formula  symmetry  case  theory  remark  result
Y_Hf–V_O complex at the 180° (110) domain wall in orthorhombic Pca2_1 Hf0.5Zr0.5O2  -  with the tetragonal pattern reversed and the polar layers in register, cations ordered in planes that alternate along c, charge +1, defect at (0, 0, 0) and (0.25, -0.25, -0.25) of the non-polar parent's cell, 3-fold O site, one defect per 74 Å² of wall, wall moving with oxygen crossing the cation plane  PBEsol on r2SCAN+rVV10 geometries  not checked against measurements; depends on the cell's width  total barrier to moving the same area of domain wall with no defect present 0.256 eV
Nb5Pt3O  P63/mcm  r2SCAN structure  DFT-PBEsol  -  Fermi velocity averaged over the Fermi surface 3.24 ×10⁵ m/s
gas-phase dissociation MnMe(CO) → MnMe + CO  -  -  r2SCAN-D4//ωB97X-D3(BJ)  not checked against measurements; a structure keeps a stray imaginary mode; a ground state's spin is unsure  dissociation energy at 0 K 1.17 eV
amorphous InGaZnO4 (cooled at 3 K/ps)  -  O atom (bonded to 2 In, 1 Ga and 1 Zn; 3.45 Å from the defect) at an O vacancy holding one H (charge +1; as H on metal; the missing O was bonded to 1 Ga and 3 Zn; nearest metals Ga at 1.8 Å, Zn at 1.9 Å, Zn at 2.9 Å, Zn at 3.1 Å and Ga at 3.3 Å)  HSE06 on r2SCAN geometries  such values missed their lab check; a learned potential made the glass; includes a lasting rearrangement of the glass; the sign means little, as η is near 1  electric quadrupole coupling constant C_Q of the O-17 nucleus 2.32 MHz
pristine ruthenium (0001) surface  -  recoil ejection of Ru from the surface, primary knock-on atom: outermost Ru with 9 Ru–Ru bonds to the surface, 8.643 eV along the outward normal, 0.76 nm² simulation cell, 0 K, one trajectory  r2SCAN molecular dynamics  -  site-projected magnetic moment of the Ru (atomic spheres) at 137.6 fs 3.13 μ_B; site-projected magnetic moment of the Ru (atomic spheres) at 173.6 fs 3.22 μ_B; site-projected magnetic moment of the Ru (atomic spheres) at 215.6 fs 3.28 μ_B
Ne–Co pair (neutral atoms, isolated)  -  lowest state found, E(AB) − E(A) − E(B)  scalar-relativistic r2SCAN  not checked against measurements; r2SCAN's free Co atom has a configuration that isn't the lowest in CCSD(T)  pair potential V(r) at r = 0.7 Å 173.5 eV; pair potential V(r) at r = 0.8 Å 108.8 eV; pair potential V(r) at r = 0.9 Å 68.30 eV; pair potential V(r) at r = 1 Å 42.28 eV; pair potential V(r) at r = 1.1 Å 25.97 eV; pair potential V(r) at r = 1.2 Å 15.94 eV
bare Si(001) slab with the (2×1) reconstruction  -  band of the rock of AsH2 bonded to Si (one mode per cell) at the reacting site after the step AsH3(g) → AsH2* + H* (at the two atoms of one dimer (bare Si and bare Ge)), 2.4 nm² supercell  rev-vdW-DF2  not checked against measurements; the product may have lower forms  infrared band strength per cell for out-of-plane polarisation 2.0 km/mol
Sb-doped wurtzite GaN with Sb on 8.33% of cation sites  -  zero stress, one Ga44Sb4N48 special quasirandom structure (SQS)  r2SCAN+rVV10  -  (Z*11 + Z*22)/2 of Ga, mean, with axis 3 along c 2.71 e; mean transverse (Born) effective charge Z*T of Ga for displacement and polarization along c 2.84 e; (Z*11 + Z*22)/2 of Sb, mean, with axis 3 along c 2.74 e; mean transverse (Born) effective charge Z*T of Sb for displacement and polarization along c 3.20 e; (Z*11 + Z*22)/2 of N, mean, with axis 3 along c -2.72 e; mean transverse (Born) effective charge Z*T of N for displacement and polarization along c -2.87 e
CHF2⁻ formation by electron attachment to gas-phase CH2F2 with loss of a neutral hydrogen atom  -  -  CCSD(T)//ωB97X-D3(BJ)  not checked against measurements  thermodynamic threshold (T = 0 K) 3.61 eV
amorphous SiO2 with 4.1 OH per nm²  -  reaction [C5H9O2]* + MoO2Cl2 → Cl* + [C5H9O2]MoO2Cl at a full inhibitor layer of pivalic acid (bound by tBuCOOH + OH* → C5H9O2* + H2O; 2.8 per nm²), less one molecule per cell,, 1.45 nm² cell, gas at 10 Pa  transition-state theory on rev-vdW-DF2//r2SCAN+rVV10  not checked against measurements; one patch of a glass that a learned potential made; the slab has a lower form; with estimated vibrations  log10 of the surface reaction rate constant relative to the adsorbed state, k in s⁻¹, T = 400 °C 1.7
•Si≡O_3 centre near the Si(001)/SiO2 interface (model 2)  -  2.6 Å into the amorphous SiO2 from interface 1, total charge 0, reaction: Si-H + H2O → Si-OH + H2  DFT-HSE06  one path at one site in one model; the products have a lower arrangement; not checked against measurements  ΔE of the final state (reference: passivated site alone at q = 0 and free H2O) -0.78 eV
H/Si(001)-(2×1)  -  reaction SiH4(g) + H* → SiH3* + H2(g) (exchange with a surface group; the two bonds swap partners) at a surface Ge atom next to Si, surface cell area 2.36 nm²  r2SCAN+rVV10  -  product-state bond length of the newly formed Si–Ge bond 2.37 Å